Calculated properties

Calculations on rhombohedral WYN<sub>3</sub> [No. 161] (-1% [11-20] uniaxial strain) with DFT (PBEsol) yield a volume per atom of 12.0 Å3/atom.
Calculations on orthorhombic Sn<sub>4</sub>Rh<sub>4</sub>CaSr [No. 65] (+3% [001] uniaxial strain) with HSE12s yield a volume per atom of 22.2 Å3/atom.
Calculations on Mg<sub>4</sub>AuCu [I422] with hybrid DFT (HSE06) yield a volume per atom of 19.2 Å3/atom.
With DFT (r2SCAN), we obtain for BaIrCoB2 [I-4m2] a volume per atom of 16.5 Å3/atom.
With SevenNet-0 (machine-learned potential), we obtain for monoclinic Al<sub>3</sub>Ga<sub>2</sub>O<sub>8</sub> [No. 12] (biaxially strained by +2% in the (010) plane) a volume per atom of 10.4 Å3/atom.
With hybrid DFT (HSE06), we obtain for rhombohedral Al<sub>2</sub>B<sub>3</sub>P<sub>4</sub>N [No. 160] a volume per atom of 13.7 Å3/atom.
Calculations on orthorhombic AgV<sub>2</sub> [No. 69] with DFT (PBEsol) yield a volume per atom of 14.2 Å3/atom.
With PET-MAD-S 1.6 (machine-learned potential), we obtain for rhombohedral Pb<sub>5</sub>SnPt<sub>6</sub> [No. 155] (biaxially strained by -0.75% in the (0001) plane) a volume per atom of 21.9 Å3/atom.
Calculations on monoclinic AlYTe<sub>3</sub> [No. 11] with PET-OMAD-S+D3(BJ) (machine-learned potential) yield a volume per atom of 31.8 Å3/atom.
Calculations on hexagonal ZnHf<sub>2</sub>N [No. 194] (at 1.5 GPa) with DFT-LDA yield a volume per atom of 14.7 Å3/atom.
With PET-OMat-S (machine-learned potential), we obtain for InGaAl2P4 [Amm2] a volume per atom of 22.2 Å3/atom.
With DFT (PBEsol), we obtain for hexagonal Al<sub>6</sub>AuAg<sub>3</sub>Sr<sub>2</sub> [No. 187] a volume per atom of 19.7 Å3/atom.